Rb2CdF4 [I4/mmm], gap: HSE06, wavelength: 589, thickness: 500
functional: an independent-particle absorption spectrum (r2SCAN+rVV10, shifted to HSE06's gap)
reciprocal dispersive power: 82.6

RbSn2F5 [Cm]
functional: an independent-particle absorption spectrum (r2SCAN+rVV10, shifted to HSE06's gap)
remark: on HSE06's gap
reciprocal dispersive power: 8.4
optical absorption coefficient α at 240 nm: 57.96 per μm

Hg2B5O9Cl·H2O [P1], gap: HSE06, wavelength: 532, thickness: 500
functional: an independent-particle absorption spectrum (PBEsol, shifted to HSE06's gap)
reciprocal dispersive power: 30.8

LaOS [C2/m]
functional: an independent-particle absorption spectrum (r2SCAN, shifted to G0W0's gap)
remark: on G0W0's gap
reciprocal dispersive power: 28.9
theoretical maximum solar cell efficiency for a film 500 nm thick: 0.0 %
optical absorption coefficient α at 315 nm: 0.00 per μm
315 nm birefringence: 0.310
315 nm refractive index: 2.45

LaScO3 [R3c]
functional: r2SCAN with independent particles and HSE06's gap
reciprocal dispersive power: 39.7

Ba(N3)Cl [P21/m], gap: HSE06, wavelength: 589, thickness: 500
functional: an independent-particle absorption spectrum (r2SCAN, shifted to HSE06's gap)
reciprocal dispersive power: 30.6

monoclinic ScOF [P21/c], gap: HSE06, wavelength: 589, thickness: 500
functional: an independent-particle absorption spectrum (r2SCAN, shifted to HSE06's gap)
reciprocal dispersive power: 48.5

La2O2S [Amm2]
functional: an independent-particle absorption spectrum (r2SCAN, shifted to G0W0's gap)
remark: on G0W0's gap
reciprocal dispersive power: 30.0
theoretical maximum solar cell efficiency for a film 500 nm thick: 0.0 %
optical absorption coefficient α at 315 nm: 0.00 per μm
315 nm birefringence: 0.114
315 nm refractive index: 2.30
expt.: La2O2S (P-3m1): refractive index = 2.21

AlSbO3 [R-3]
functional: an independent-particle absorption spectrum (r2SCAN+rVV10, shifted to G0W0's gap)
reciprocal dispersive power: 38.0
spread of the absorption onset energy E_onset between polarisations: 0.02 eV
theoretical maximum solar cell efficiency for a film 500 nm thick: 0.0 %
optical absorption coefficient α at 230 nm: 0.00 per μm
230 nm birefringence: 0.226
230 nm refractive index: 2.23

BiGeSbO6 [P312], gap: HSE06, wavelength: 589, thickness: 500
functional: an independent-particle absorption spectrum (r2SCAN, shifted to HSE06's gap)
reciprocal dispersive power: 25.8

NaPa3O8 [C2/m], gap: HSE06, wavelength: 589, thickness: 500
functional: an independent-particle absorption spectrum (r2SCAN+rVV10, shifted to HSE06's gap)
reciprocal dispersive power: 28.2

post-perovskite Al2O3
functional: r2SCAN with independent particles and HSE06's gap
reciprocal dispersive power: 83.5